First-principles data

With DFT (LDA), we obtain for a (001) surface slab of NiFe intermetallic (~9 Å slab cut parallel to the {110} planes of the cubic parent structure) a density of electronic states g(E) within roughly 0.2 eV on either side of the Fermi level of 1.156 states/eV per atom, a DOS spin polarization near E_F of -57.99 % and a highest spin moment of any atom of 2.879 μB. With DFT-PBEsol, we obtain for LuNi2B2C [I4/mmm, no. 139] a heat of formation of -0.53 eV atom⁻¹. With DFT-PBEsol, we obtain for a (0001) surface slab of VSi2 (vanadium silicide) (ca. 10 Å thick, outermost vanadium exchanged for molybdenum) (remark: doubtful) a density of electronic states g(E) within roughly 0.2 eV on either side of the Fermi level of 0.579 states/eV per atom. With DFT-PBEsol, we obtain for Pt2GeSi [Pmn21] a density of electronic states g(E) within roughly 0.2 eV on either side of the Fermi level of 0.249 states/eV per atom. Calculations on an antimony dopant on a silicon site (next to 3 Si and 1 Sn) in SnSi3 (tin silicide) [R3m, no. 160] (on 1 of 21 sublattice sites) with DFT-PBEsol yield an a of 4.071 angstrom, a lattice constant c of 19.89 angstrom, an avg. dopant–NN distance (4 neighbors) of 2.708 angstrom and a relative change in volume per atom of 1.905 %. Calculations on Ru2ZnGe (ruthenium zinc germanide) [P4/mmm, no. 123] with DFT-PBEsol yield a computed bandgap energy of 0.00 eV. Calculations on a (110)-oriented surface of GeSiO4 [C2221, no. 20] (14.9 Å thick film) with PBE0@PBE yield a valence band maximum below the vacuum level of 9.98 eV. Calculations on HfTi2VO8 (hafnium titanium vanadium oxide) [Cm, no. 8] with DFT-PBE yield a computed bandgap energy of 0.36 eV. Calculations on a (010)-oriented surface of orthorhombic CdP2 (11.0 Å thick film) with DFT-PBE yield a valence band maximum below the vacuum level of 4.80 eV. With r2SCAN+D3(BJ), we obtain for a sheet of WMo3SSe7 [Cm] (1 layer) an average nearest-neighbour interatomic distance of 2.495 angstrom, a thickness excluding van der Waals radii of 3.408 angstrom, an a of 3.288 angstrom and a lattice parameter b of 11.38 angstrom. Calculations on κ-Fe3AlC with DFT-r2SCAN (remark: doubtful) yield a bulk modulus B_0 of 174 GPa. Calculations on Na3Y2InS6 (sodium yttrium indium sulfide) [C2/m, no. 12] with DFT-PBEsol yield a crystallographic density D_x of 3.534 g/cm³, an average nearest-neighbour interatomic distance of 2.720 angstrom, an a of 6.732 angstrom, a lattice parameter b of 11.66 angstrom, a lattice constant c of 6.998 angstrom and a β angle of the conventional unit cell of 108.7 °. With MACE-MPA-0 (machine-learned potential), we obtain for Cs2Zn2B2AsP3O16 [P1] a mean atomic volume of 15.7 Å³ per atom. Calculations on a (11-20)-oriented surface of KO3Cl phase II (5.7 Å thick film) with DFT-PBE yield a CBM depth below vacuum of 1.09 eV. Calculations on a (001)-oriented surface of FeRu intermetallic [Fd-3m, no. 227] (7.3 Å thick film) with DFT-PBEsol (remark: not the ground state) yield a magnetic moment per atom of 0.97 μB per atom. Calculations on an indium dopant on a magnesium site (site 1 of 2) in MgZn2O3 (magnesium zinc oxide) [P3m1, no. 156] (on 1 of 6 sublattice sites) with PET-OMat-S (machine-learned potential) yield an energy of substitution of 3.46 eV.